HSE predicts that Au5Ta [C2/m, no. 12] (at p = 12 GPa) has a density of states within about 0.2 eV of the Fermi energy of 0.303 states/eV per atom.
r²SCAN+rVV10 gives Mn3Fe [Pm-3m] a density of states within about 0.2 eV of the Fermi energy of 1.411 states/eV per atom and an average Fermi velocity of 3.195 10⁵ m/s.
MS-B86bl predicts that CsCl-type LiPd [Pm-3m] (+3% biaxial strain in the (111) plane) has a density of states within about 0.2 eV of the Fermi energy of 0.378 states/eV per atom, an average Fermi velocity of 7.336 10⁵ m/s, an E(ε) − E(0) of 11.34 meV per atom and an avg. in-plane stress (+ = tension) of 4.902 GPa.
GGA-PBEsol gives PbBeGe2P4 [I-4, no. 82] a density of states within about 0.2 eV of the Fermi energy of 0.478 states/eV per atom.
r²SCAN+SOC gives NbTa2CN2 [Pm, no. 6] a density of states within about 0.2 eV of the Fermi energy of 0.215 states/eV per atom.
HSE12s gives GaAuNi2 [P4/mmm, no. 123] a density of states within about 0.2 eV of the Fermi energy of 0.188 states/eV per atom and an average Fermi velocity of 4.842 10⁵ m/s.
SCAN gives Au3W [Pmmm, no. 47] a density of states within about 0.2 eV of the Fermi energy of 0.540 states/eV per atom and an average Fermi velocity of 4.891 10⁵ m/s.
HSE12s gives Pt2CuAl2 [P3m1] (on the lattice of Ni2CuAl2) a density of states within about 0.2 eV of the Fermi energy of 0.336 states/eV per atom.
r²SCAN predicts that SrPtGa [P63/mmc] has a density of states within about 0.2 eV of the Fermi energy of 0.547 states/eV per atom, an unscreened plasma energy averaged over polarisation directions of 5.452 eV, a free-carrier plasma energy in the ab plane of 6.038 eV, a c-axis unscreened plasma energy of 4.031 eV, a directionally averaged resistivity–mean free path product of 12.61 10⁻¹⁶ Ω m² and a bulk resistivity × MFP, basal plane of 10.85 10⁻¹⁶ Ω m².
r²SCAN predicts that LuPdSi [P63/mmc] (remark: doubtful) has a density of states within about 0.2 eV of the Fermi energy of 0.623 states/eV per atom.
WC predicts that AlCr3 [Fm-3m, no. 225] (remark: doubtful) has a density of states within about 0.2 eV of the Fermi energy of 0.261 states/eV per atom, an average Fermi velocity of 2.273 10⁵ m/s, a spin polarisation of the electronic states near the Fermi level of -65.11 % and a largest on-site spin moment of 2.503 μ_B.
HSE12s gives Ti6Al2N [P-3m1] a density of states within about 0.2 eV of the Fermi energy of 0.719 states/eV per atom.
optB88-vdW gives Co5Nb [P-62m, no. 189] (in the MnCo5 lattice) a density of states within about 0.2 eV of the Fermi energy of 1.185 states/eV per atom, a spin polarisation of the electronic states near the Fermi level of 3.31 % and a largest on-site spin moment of 0.683 μ_B.
GGA-PBEsol gives InIr2Y2 [Immm, no. 71] (+1.5% (100) biaxial strain) a density of states within about 0.2 eV of the Fermi energy of 0.668 states/eV per atom, an E(ε) − E(0) of 4.658 meV per atom and an avg. in-plane stress (+ = tension) of 2.209 GPa.
r²SCAN+SOC gives Au3Si [Cmmm, no. 65] a density of states within about 0.2 eV of the Fermi energy of 0.418 states/eV per atom and an average Fermi velocity of 7.417 10⁵ m/s.
r²SCAN gives GaCu2 [P-3m1, no. 164] a density of states within about 0.2 eV of the Fermi energy of 0.212 states/eV per atom.